| crystal | symmetry | system | method | remark | result | measured |
|---|---|---|---|---|---|---|
| tetragonal AlMn2ScAs | I4mm | - | SevenNet-0 (machine-learned potential) | - | shear modulus (Hill average) 21.44 GPa; Young's modulus (Hill average) 59.26 GPa; elastic constant C11 100.2 GPa; elastic constant C12 88.66 GPa; elastic constant C13 61.35 GPa; elastic constant C33 128.3 GPa | - |
| 2H-WTe2 | P63/mmc | - | vdW-DF2 | - | volume 29.6 Å³ per atom | - |
| monoclinic Zr3HfS2Se6 | Pm | - | HSE03 | doubtful: the step to a band edge, which was taken from another method's bands, may not hold here | calculated smallest direct gap 0.729 eV | - |
| monoclinic Bi2AuAgK4 | C2/m | +0.5% biaxial strain in the (100) plane | PBE | - | calculated smallest direct gap 1.004 eV | - |
| AuIn4 | Ccce | +1% biaxial strain in the (010) plane | r2SCAN | - | lattice constant a 6.494 Å; lattice constant b 11.91 Å; lattice constant c 6.491 Å; density 8.680 g/cm³; mean distance to the nearest neighbour 2.867 Å; shortest distance from Au to its first shell of neighbours 2.867 Å | - |
| 3R β-In2Se3 | - | - | r2SCAN+D3(BJ) | - | calculated band gap 0.00 eV | band gap 1.31 eV (β) |
| hexagonal AlBN2 | P-6m2 | - | LDA | - | volume 10.9 Å³ per atom | - |
| Sn2Ge2S4TeSe3 | - | nanosheet, -0.8% biaxial strain in its plane | PBEsol | doubtful | work function 5.51 eV | - |